{"compound": "BeGa2S4", "space_group": "I-4, #82", "method": "G0W0 with the Wannier-Mott model (from r2SCAN)", "energy of the lowest-lying direct excitonic state at the G₀W₀+BSE level [eV]": 4.35}
{"compound": "Ca2Ti3O8", "space_group": "C2/m, #12", "method": "G0W0 with the Bethe-Salpeter equation (from r2SCAN)", "energy of the lowest-lying direct excitonic state at the G₀W₀+BSE level [eV]": 4.19, "calculated exciton binding energy included in the optical gap [eV]": 0.88}
{"compound": "Sr2BN2Cl", "space_group": "R-3m, #166", "method": "G0W0 with the Bethe-Salpeter equation (from r2SCAN)", "energy of the lowest-lying direct excitonic state at the G₀W₀+BSE level [eV]": 4.10, "calculated exciton binding energy included in the optical gap [eV]": 0.82}
{"compound": "SrCaTiO4", "space_group": "Ama2, #40", "method": "G0W0 with the Bethe-Salpeter equation (from r2SCAN)", "energy of the lowest-lying direct excitonic state at the G₀W₀+BSE level [eV]": 5.55, "calculated exciton binding energy included in the optical gap [eV]": 1.11}
{"compound": "double perovskite calcium orthotellurate", "method": "G0W0 with the Bethe-Salpeter equation (from r2SCAN)", "energy of the lowest-lying direct excitonic state at the G₀W₀+BSE level [eV]": 5.33, "calculated exciton binding energy included in the optical gap [eV]": 1.28}
{"compound": "InCl", "space_group": "Cmcm", "method": "G0W0 with the Wannier-Mott model (from r2SCAN)", "energy of the lowest-lying direct excitonic state at the G₀W₀+BSE level [eV]": 2.18}
{"compound": "dicesium disulfide (Cs2S2)", "space_group": "Immm, #71", "method": "G0W0 with the Bethe-Salpeter equation (from r2SCAN)", "energy of the lowest-lying direct excitonic state at the G₀W₀+BSE level [eV]": 2.93, "calculated exciton binding energy included in the optical gap [eV]": 1.20}
{"compound": "tetragonal magnesium cobalt hydride", "method": "G0W0 with the Bethe-Salpeter equation (from r2SCAN)", "energy of the lowest-lying direct excitonic state at the G₀W₀+BSE level [eV]": 2.13, "calculated exciton binding energy included in the optical gap [eV]": 0.17}
{"compound": "olivine-type Mg2SiS4", "space_group": "Pnma, #62", "method": "G0W0 with the Wannier-Mott model (from r2SCAN)", "energy of the lowest-lying direct excitonic state at the G₀W₀+BSE level [eV]": 4.74}
{"compound": "NaMg2PCl2", "space_group": "P-3m1", "method": "G0W0 with the Bethe-Salpeter equation (from r2SCAN)", "energy of the lowest-lying direct excitonic state at the G₀W₀+BSE level [eV]": 4.03, "calculated exciton binding energy included in the optical gap [eV]": 0.30}
{"compound": "magnesium thiogallate (MgGa2S4)", "space_group": "I-4, #82", "method": "G0W0 with the Wannier-Mott model (from r2SCAN)", "energy of the lowest-lying direct excitonic state at the G₀W₀+BSE level [eV]": 4.46}
{"compound": "Rb2Li2SnO4", "space_group": "C2/m", "method": "G0W0 with the Bethe-Salpeter equation (from r2SCAN)", "energy of the lowest-lying direct excitonic state at the G₀W₀+BSE level [eV]": 4.76, "calculated exciton binding energy included in the optical gap [eV]": 0.73}